Computed values

Compound  Space group  Case  Functional  Remark  Result  experiment
SnHfSi2O8  Cmmm  neutral Hf-on-Sn antisite, 48-atom cell, μ_i = μ_i(pure element)  PET-OMat-S (machine-learned potential)  -  energy of formation -5.6 eV  -
InRu2Ta  P4/mmm  -  DFT (PBEsol)  without LO-TO splitting  maximum zone-center phonon frequency (no LO-TO splitting) 226 1/cm  -
Ni2Pt7Co2Fe3  P4/mmm  -  EAM (force field)  -  elastic stiffness constant C44 89.94 GPa; ν (Hill average) 0.376  -
pyrite-type SiN2 (0 0 1)  -  6.7-Å-thick slab  HSE06 hybrid DFT  -  calculated band gap 4.7 eV  -
Sn4InAg15  P4/mmm  neutral In self-interstitial, 40-atom supercell  r2SCAN meta-GGA  -  density of states within about 0.4 eV of the Fermi energy 0.307 states/eV per atom  -
CsKLiAlH6  F-43m  -  DFT (PBEsol)  -  crystal density 2.695 g/cm³; average distance from each atom to its closest neighbor 2.054 Å; a 8.054 Å; average bond length from K to its 12 closest atoms 2.855 Å; average bond length from Cs to its 12 closest atoms 2.855 Å  -
TaRhO4  P2/c  neutral missing O atom (next to 1 Rh and 2 Ta), 48-atom cell, μ_i = μ_i(pure element)  MACE-MPA-0 (machine-learned potential)  -  energy of formation 3.8 eV  -
Hf2WTiO8  Immm  (001) surface, 10.1 Å film  r2SCAN meta-GGA  doubtful  spin polarization near the Fermi level 99.99 %; largest local spin magnetic moment μ_spin 1.279 μ_B  -
SnInNi3S2  R-3m  neutral missing In atom, 28-atom supercell  DFT-LDA  -  density of states within about 0.4 eV of the Fermi energy 0.497 states/eV per atom  -
silicon(IV) sulfide  -  (010) film, thickness ≈ 12 Å, Se substituted for the outermost S  DFT-LDA  -  calculated lowest direct band-gap energy E_dir 2.272 eV  -
NiNb2As (0 1 0)  P2_1/m  5.4-Å-thick slab  r2SCAN meta-GGA  -  density of states within about 0.2 eV of the Fermi energy 0.746 states/eV per atom  -
Sn3SiSeO7  C2  -  MACE-MPA-0 (machine-learned potential)  -  volume 15 Å³/atom  -
SnCaBa (0 0 1)  Pnma  9.6-Å-thick slab  PBEsol+D3(BJ)  doubtful: it includes the strain energy of another functional's geometry  E_surf 0.9 J/m^2  -
Ta2Nb4C3N3  P-3m1  S substituting for N (next to 6 Ta), 1 in 12  AM05  doubtful: it includes the strain energy of another functional's geometry  substitution energy E_sub 2.4 eV  -
YRhAl4Ge2  R-3m  -  PET-OMAD-S (machine-learned potential)  -  G_H 49.54 GPa; aggregate Young's modulus Y (VRH) 125.3 GPa; elastic stiffness constant C11 156.1 GPa; elastic stiffness constant C12 62.21 GPa; elastic stiffness constant C13 53.54 GPa; elastic stiffness constant C33 149.8 GPa  -
Si2GeSn  R3m  substitutional C on the Sn site (site 1 of 2), 1 in every 8 substituted  vdW-DF2  -  calculated HOMO-LUMO energy gap ΔE_HL 0.000 eV  -
WMnCu6Se8  P-4m2  -  r2SCAN meta-GGA  -  a 7.901 Å; lattice constant c 5.589 Å  -
AlB2-type magnesium diboride  P6/mmm  substitutional Cr on the Mg site, 1 in every 8 substituted  PBEsol+DMFT  -  largest screened d-shell local moment in the paramagnetic phase 2.166 μ_B; largest instantaneous d-shell moment m_inst 2.705 μ_B  -
Ga3CoSc  Pm-3m  substitutional Si on the Ga site (14-fold site), 1 in every 18 substituted  PBEsol+DMFT  -  largest screened d-shell local moment in the paramagnetic phase 0.209 μ_B; largest instantaneous d-shell moment m_inst 1.407 μ_B  -
Pt2PdNi3  P3m1  -  DFT (PBEsol)  -  incompressibility 237 GPa  -
Ga2InBaGe  C2  -  HSE06 hybrid DFT  doubtful: it includes the strain energy of another functional's geometry  formation energy from the elements -0.4 eV/atom  -
YLaMg  I4mm  substitutional Ca on the Mg site, 1 in every 9 substituted  r²SCAN-L  doubtful: it includes the strain energy of another functional's geometry  substitution energy E_sub 0.5 eV  -
Zn2Na2RbCsS4  C2  -  HSE06 hybrid DFT  -  crystal density 3.303 g/cm³; average distance from each atom to its closest neighbor 2.660 Å; a 7.983 Å; unit-cell edge length b 12.04 Å; lattice constant c 6.447 Å; lattice parameter β (conventional cell) 121.9 degrees  -
HfPt4S2Se8  P-3m1  neutral Li interstitial, 45-atom cell, from the pure elements  r²SCAN+rVV10  doubtful: it includes the strain energy of another functional's geometry  energy of formation -1.6 eV  -
FeNb2 (1 0 0)  I4/mmm  7.8-Å-thick slab  r2SCAN meta-GGA  -  WF 3.9 eV  -
GeBiSbTe4  Pm  sheet, number of layers: 1  GW (G0W0@r²SCAN)  -  calculated lowest direct band-gap energy E_dir 0.947 eV  bulk GeBiSbTe4 (trigonal, R-3m): band gap 0.2 eV
Zn4Cu3Ti  P4/mmm  -  DFT (PBEsol)  -  density of states within about 0.4 eV of the Fermi energy 0.487 states/eV per atom  -
AlBa3O5  I4/mcm  substitutional Cd on the Al site, 1 in every 8 substituted  r²SCAN+SOC  -  density of states within about 0.4 eV of the Fermi energy 0.829 states/eV per atom  -
Al6Rh5Ru  Immm  -  r2SCAN meta-GGA  -  a 4.207 Å; unit-cell edge length b 5.959 Å; lattice constant c 12.61 Å; crystal density 8.168 g/cm³; average distance from each atom to its closest neighbor 2.565 Å; shortest interatomic distance 2.555 Å  -
Heusler FeCo2Ge  Fm-3m  -  rMS-RPBEl  -  density of states within about 0.4 eV of the Fermi energy 0.677 states/eV per atom; spin polarization near the Fermi level -54.23 %; largest local spin magnetic moment μ_spin 3.007 μ_B  -
AlGaIn4N6  P3  -  vdW-DF-cx  -  calculated largest E_g near the Fermi energy 0.434 eV; calculated HOMO-LUMO energy gap ΔE_HL 0.434 eV  -
ScHf6N8  Fm-3m  -  HSE06 hybrid DFT  doubtful  density of states within about 0.4 eV of the Fermi energy 0.146 states/eV per atom  -